DFT results

compound  symmetry  system  theory  result  expt.
InRhVO6  Cmcm  -  r2SCAN meta-GGA  computed band-gap energy 0.0 eV  -
Cu2ZnO4  I41/a  -  r2SCAN+U  formation energy -0.8 eV/atom  -
Ti6GaMgN8  No. 99  nonmagnetic calculation  r2SCAN meta-GGA  formation energy -1.6 eV/atom  -
ZrNb2C2  Immm  -  r2SCAN meta-GGA  V/N 14 Å³/atom  -
AlNb3C  No. 63  -  PBEsol+DMFT at 600 K with a fixed double counting  magnetic-ion contribution to the states at the poorer edge of the DMFT gap (0 if there is no gap or a wide band sets it) 0.00 %  -
ZrNiMgO5  No. 9  nonmagnetic calculation  r2SCAN+U  V/N 10 Å³/atom  -
V2ZrO6  No. 62  -  r2SCAN+U  V/N 10 Å³/atom  -
Ca7B2  No. 164  -  r2SCAN meta-GGA  ρ 1.85 g/cm3; signed distance to the hull of all other phases (positive above) 220 meV atom⁻¹; cohesive energy per atom 2.91 eV/atom; total density of states (TDOS) at EF 0.80 per eV per atom  -
Al2MgSiO6  No. 148  -  r2SCAN meta-GGA  computed smallest valence-to-conduction band separation at the same k-point 6.36 eV  -
cubic ZrO2  No. 225  -  r2SCAN meta-GGA  relative energy of the rutile phase 6 meV atom⁻¹  -
Ru2Fe4Sr2BaGe6  No. 139  u: 6.1, double counting: fixed, bands: r2scan, kelvin: 600  r2SCAN+DMFT at 600 K with U = 6.1 eV and a fixed double counting  magnetic-ion contribution to the states at the poorer edge of the DMFT gap (0 if there is no gap or a wide band sets it) 0.00 %  -
Cd2HgO3  No. 166  -  r2SCAN meta-GGA  ρ 8.68 g/cm3; signed distance to the hull of all other phases (positive above) 7 meV atom⁻¹; cohesive energy per atom 2.83 eV/atom  -
Sr3CoFeO5  Cm  -  r2SCAN+U  V/N 14 Å³/atom  -
ReN2  No. 127  -  r2SCAN meta-GGA  V/N 8 Å³/atom  -
Be4CuO5  No. 74  -  HSE06 hybrid DFT  V/N 7 Å³/atom  -
MgScCF  No. 186  (10-10) surface plane  r2SCAN meta-GGA  surface energy per unit area 1.2 J/m^2  -
SiP2N4S  No. 143  -  r2SCAN+rVV10  V/N 13 Å³/atom  -
GaMgAsPo  No. 160  start: HSE06  G0W0 from HSE06 with spin-orbit coupling  class margin from G₀W₀ quasiparticle energies 0.51 eV  -
InSc2Ba3LiAs2O5  No. 119  light: sun, lifetime: 1, gap: HSE06, bands: semilocal  HSE06, with r2SCAN's spin-orbit correction  computed energy gap of the cell's light-absorbing material 1.77 eV  -
SeO2  No. 40  -  r2SCAN+rVV10  ρ 4.42 g/cm3; cohesive energy per atom 3.55 eV/atom  SeO2 (selenolite, tetragonal, P42/mbc): density 4.161 g/cm³ (299 K, X-ray diffraction)
Al2Te2S  No. 14  -  r2SCAN+rVV10  total magnetic moment per atom 0.0 μB/atom  -
ordered Mg0.5Cd0.5GeAsP  No. 5  light: sun, lifetime: 1, gap: HSE06, bands: semilocal  HSE06, with r2SCAN's spin-orbit correction  computed energy gap of the cell's light-absorbing material 1.65 eV  -
Ni2Ba3O5  No. 5  -  r2SCAN+U  V/N 18 Å³/atom  -
Sc2SnO5  C2/c  -  r2SCAN+rVV10  formation energy -3.1 eV/atom  -
cubic double perovskite RuYBa2O6  -  -  r2SCAN meta-GGA  ρ 6.39 g/cm3; signed distance to the hull of all other phases (positive above) -70 meV atom⁻¹; cohesive energy per atom 5.91 eV/atom  -
Ag2ZnSb  I4/mmm  -  r2SCAN+rVV10  total magnetic moment per atom 0.0 μB/atom  -
MoZr2O7  No. 14  -  r2SCAN+rVV10  ρ 5.45 g/cm3; signed distance to the hull of all other phases (positive above) 54 meV atom⁻¹; cohesive energy per atom 6.86 eV/atom  -
ordered RuSe0.5S1.5  No. 148  -  G0W0 from r2SCAN (with r2SCAN's spin-orbit coupling added)  smallest direct bandgap in single-shot GW (G₀W₀) with spin–orbit effects 1.04 eV; computed ΔEg (direct minus fundamental, SOC-corrected G0W0) 0.21 eV  -
FeMn2B2  No. 127  -  r2SCAN meta-GGA  formation energy -0.3 eV/atom  -
Cr6CN3  No. 146  (11-26) surface plane, nonmagnetic calculation  DFT (PBEsol)  surface energy per unit area 2.5 J/m^2  -
Mg5Si  No. 164  -  r2SCAN meta-GGA  total magnetic moment per atom 0.0 μB/atom  -
clinopyroxene ZnSiO3  -  -  HSE06 hybrid DFT  computed band-gap energy 5.5 eV  -